Calculations on TiZrHfSe6 [P312] with HSE06+D3 yield a calculated smallest direct gap of 1.384 eV. With vdW-DF, we obtain for Zn5Mg2O7 [Imm2] (ordered, space group Imm2, 29% unlike pairs) an energy of formation of -2.13 eV per atom.